BiSb3Se3Te3 (space group No. 8), 2D slab, 1-layer slab by PBE+D3(BJ) (remark: doubtful) → electron affinity (EA) 4.64 eV
AlGaO3 (space group No. 148) by DFT-PBEsol → lattice parameter a 4.886 Å, unit-cell edge length c 13.26 Å, crystallographic density Dx 5.258 g cm⁻³, mean nearest-neighbour (NN) spacing 1.884 Å, shortest interatomic distance 1.876 Å
tetragonal strontium zirconium oxide (space group No. 140) by hybrid DFT (HSE06) → calculated electronic band gap 5.17 eV
4H-SnS2 (space group P63mc), sheet, 1 layer by PBE+D3(BJ) → effective mass of electrons 0.38 mₑ
ZnSnN2 (space group P3m1), (11-20) surface, 5.1 Å film by DFT (r2SCAN) → calculated minimum direct band gap 0.452 eV
LiNaS2 (space group No. 156) by SCAN (remark: doubtful: it includes the strain energy of another functional's geometry) → E_f -1.04 eV per atom
Al3As4In2P(010) surface (space group No. 44), 4.1 Å thin film by DFT-PBE → calculated minimum direct band gap 1.757 eV
SSeZn2 (space group No. 186) by HSE06@PBE → calculated minimum direct band gap 2.402 eV